First-principles data

reaction Ti(cyclo[CCHCHCHCH])(N(CH3)2)3* → Ti(N(CH3)2)3* + cyclo[CCHCHCHCH]* on Si-terminated TiSi(210) (axes b < c < a)
functional: harmonic transition-state theory on r2SCAN+rVV10//rev-vdW-DF2
remark: the same calculation in rev-vdW-DF2 missed its lab check on barriers
log10 of the forward rate constant in s⁻¹ (200 °C): 1.5
log10 of the forward rate constant in s⁻¹ (300 °C): 3.3
log10 of the forward rate constant in s⁻¹ (400 °C): 4.6
log10 of the backward rate constant in s⁻¹ (300 °C, per site at unit coverages): -0.9

IrCl(ads) → Ir(ads) + Cl(ads) on Si-covered Ir(111) (16.5 Si atoms/nm²), lateral cell area: 1.03 nm²
functional: harmonic transition-state theory on RPBE//rev-vdW-DF2
remark: the surface itself rearranges; the layer rearranges into a lower form than its reference; an adsorbed state may be short-lived; the layer has a lower arrangement that the search missed; the saddle has no imaginary mode on a rigid slab; counts from the reactant's rearranged layer; the top may be too high, as its layer is in a higher form than the reactant's; the layer is metastable
log10 of the forward rate constant in s⁻¹ (200 °C): 8.2
log10 of the forward rate constant in s⁻¹ (300 °C): 8.9
log10 of the forward rate constant in s⁻¹ (400 °C): 9.4

dissociation of adsorbed CH₂OH into adsorbed CHOH and H on Ru(0001)
functional: harmonic transition-state theory on optB88-vdW//rev-vdW-DF2
remark: the same calculation in rev-vdW-DF2 missed its lab check on barriers
log10 of the forward rate constant in s⁻¹ (200 °C): 10.7
log10 of the forward rate constant in s⁻¹ (300 °C): 11.1
log10 of the forward rate constant in s⁻¹ (400 °C): 11.4
log10 of the backward rate constant in s⁻¹ (300 °C, per site at unit coverages): 8.3

reaction Rh(acac)(cod)* → Rh(cyclo[CH2CH2CHCHCH2CHCHCH])(acac)* + H* on Rh(111) precovered with 10.2 Si per nm², 1.57 nm² cell, acac: acetylacetonate, cod: 1,5-cyclooctadiene
functional: harmonic transition-state theory on RPBE//rev-vdW-DF2
remark: a bond is so stretched that an adsorbate may be little more than its pieces; an adsorbed state may be short-lived; the barrier may be far too high, as the path may not begin at the reactant's lowest pose; the surface itself rearranges; only an estimate, as no saddle converged; may be too fast, as any rise to the separated fragments isn't counted
log10 of the forward rate constant in s⁻¹ (200 °C): -1.0
log10 of the forward rate constant in s⁻¹ (300 °C): 1.5
log10 of the forward rate constant in s⁻¹ (400 °C): 3.2

surface decomposition of Ta(CH₃)₂Cl₂* to Ta(CH₃)₂Cl* + Cl* on the Si termination of TaSi₂(10-12)
functional: harmonic transition-state theory on rev-vdW-DF2
remark: this method missed its lab check on barriers; the surface itself rearranges
log10 of the forward rate constant in s⁻¹ (200 °C): 8.1
log10 of the forward rate constant in s⁻¹ (300 °C): 8.9
log10 of the forward rate constant in s⁻¹ (400 °C): 9.4
log10 of the backward rate constant in s⁻¹ (300 °C, per site at unit coverages): 2.8

the reaction Mo(N(CH3)2)(NH)* → Mo(NH)* + N(CH3)2* on Mo/N-terminated β-Mo2N(001)
functional: harmonic transition-state theory on RPBE//rev-vdW-DF2
log10 of the forward rate constant in s⁻¹ (200 °C): -6.5
log10 of the forward rate constant in s⁻¹ (300 °C): -3.1
log10 of the forward rate constant in s⁻¹ (400 °C): -0.8

SiFI₃(ads) → SiI₃(ads) + F(ads) on Ni-terminated δ-Ni₂Si(100) (axes b < a < c)
functional: harmonic transition-state theory on optB88-vdW//rev-vdW-DF2
remark: the same calculation in rev-vdW-DF2 missed its lab check on barriers; only an estimate, as no saddle converged; further bonds break past the saddle
log10 of the forward rate constant in s⁻¹ (200 °C): 7.3
log10 of the forward rate constant in s⁻¹ (300 °C): 8.3
log10 of the forward rate constant in s⁻¹ (400 °C): 9.0
log10 of the backward rate constant in s⁻¹ (300 °C, per site at unit coverages): 2.5
log10 of the reaction probability per collision from the gas (300 °C): 0.0

reaction CoCp2* + H* → Co(Cp)* + CpH* on Al/Co-terminated CoAl(110)
functional: harmonic transition-state theory on optB88-vdW//rev-vdW-DF2
remark: the same calculation in rev-vdW-DF2 missed its lab check on barriers; the program warned about an electronic state; the path may rise further; a lower path, on which other bonds change too, may exist; only an estimate, as no saddle converged
log10 of the forward rate constant in s⁻¹ (200 °C, per site at unit coverages): -2.5
log10 of the forward rate constant in s⁻¹ (300 °C, per site at unit coverages): 0.2
log10 of the forward rate constant in s⁻¹ (400 °C, per site at unit coverages): 2.1

Ni(PF₃)₄* → Ni(PF₃)₃* + PF₃* on Al/Ni-terminated NiAl(110)
functional: harmonic transition-state theory on r2SCAN+rVV10//rev-vdW-DF2
remark: the same calculation in rev-vdW-DF2 missed its lab check on barriers
log10 of the forward rate constant in s⁻¹ (200 °C): -2.3
log10 of the forward rate constant in s⁻¹ (300 °C): 0.5
log10 of the forward rate constant in s⁻¹ (400 °C): 2.5
log10 of the backward rate constant in s⁻¹ (300 °C, per site at unit coverages): -12.2
log10 of the reaction probability per collision from the gas (300 °C): -13.0

reaction Ti(CH3CH(CH3)O)2* + H* → Ti(CH3CH(CH3)O)* + CH3CH(CH3)OH* on Si-terminated C54-TiSi2(111)
functional: harmonic transition-state theory on optB88-vdW//rev-vdW-DF2
remark: the same calculation in rev-vdW-DF2 missed its lab check on barriers; the saddle is only one stage's, and another may be higher; DFT didn't follow the whole path
log10 of the forward rate constant in s⁻¹ (200 °C, per site at unit coverages): 0.1
log10 of the forward rate constant in s⁻¹ (300 °C, per site at unit coverages): 2.5
log10 of the forward rate constant in s⁻¹ (400 °C, per site at unit coverages): 4.1
log10 of the backward rate constant in s⁻¹ (300 °C, per site at unit coverages): 11.2

decomposition of chemisorbed or physisorbed AlI₂ to surface-bound AlI and I on Al/Ir-terminated IrAl(110)
functional: harmonic transition-state theory on r2SCAN+rVV10//rev-vdW-DF2
remark: the same calculation in rev-vdW-DF2 missed its lab check on barriers; DFT didn't follow the whole path
log10 of the forward rate constant in s⁻¹ (200 °C): 11.2
log10 of the forward rate constant in s⁻¹ (300 °C): 11.3
log10 of the forward rate constant in s⁻¹ (400 °C): 11.5
log10 of the backward rate constant in s⁻¹ (300 °C, per site at unit coverages): 6.2

reaction Ta(N(CH3)2)3(NH2)* → Ta(N(CH3)2)3(NH)* + H* on N-terminated ε-TaN(10-11)
functional: harmonic transition-state theory on rev-vdW-DF2
remark: this method missed its lab check on barriers
log10 of the forward rate constant in s⁻¹ (200 °C): 5.8
log10 of the forward rate constant in s⁻¹ (300 °C): 7.2
log10 of the forward rate constant in s⁻¹ (400 °C): 8.1
log10 of the backward rate constant in s⁻¹ (300 °C, per site at unit coverages): -6.1

reaction iPr-dad* → 2 CH3CH(CH3)NCH* on Si-terminated CoSi2(111), iPr-dad: 1,4-diisopropyl-1,4-diazabutadiene
functional: harmonic transition-state theory on rev-vdW-DF2
remark: this method missed its lab check on barriers
log10 of the forward rate constant in s⁻¹ (200 °C): 4.2
log10 of the forward rate constant in s⁻¹ (300 °C): 5.9
log10 of the forward rate constant in s⁻¹ (400 °C): 7.0
log10 of the backward rate constant in s⁻¹ (300 °C, per site at unit coverages): 3.1
log10 of the reaction probability per collision from the gas (300 °C): 0.0

dissociation of adsorbed CH₂C(CH)OH into adsorbed CH₂C(CH)O and H on Cu(111)
functional: harmonic transition-state theory on optB88-vdW//rev-vdW-DF2
remark: the same calculation in rev-vdW-DF2 missed its lab check on barriers
log10 of the forward rate constant in s⁻¹ (200 °C): 0.8
log10 of the forward rate constant in s⁻¹ (300 °C): 2.9
log10 of the forward rate constant in s⁻¹ (400 °C): 4.4
log10 of the backward rate constant in s⁻¹ (300 °C, per site at unit coverages): 5.9

MoO₂F* → MoO₂* + F* on Mo(110) already carrying 16.9 × 10¹⁴ Si adatoms/cm², lateral cell area: 1.12 nm²
functional: harmonic transition-state theory on rev-vdW-DF2
remark: this method missed its lab check on clean surfaces' barriers; the surface itself rearranges; the layer rearranges into a higher form than its reference, and a lower one may exist; an adsorbed state may be short-lived; the barrier may be too high, as the path starts above the reactants' lowest state
log10 of the forward rate constant in s⁻¹ (200 °C): 6.3
log10 of the forward rate constant in s⁻¹ (300 °C): 7.5
log10 of the forward rate constant in s⁻¹ (400 °C): 8.3

reaction chain-C6* → 2 CCC* on Si-terminated MnP-type RhSi(011) (axes b < a < c), chain-C6: a chain of bare carbon atoms
functional: harmonic transition-state theory on rev-vdW-DF2
remark: this method missed its lab check on barriers
log10 of the forward rate constant in s⁻¹ (200 °C): 0.0
log10 of the forward rate constant in s⁻¹ (300 °C): 2.2
log10 of the forward rate constant in s⁻¹ (400 °C): 3.8
log10 of the backward rate constant in s⁻¹ (300 °C, per site at unit coverages): 9.8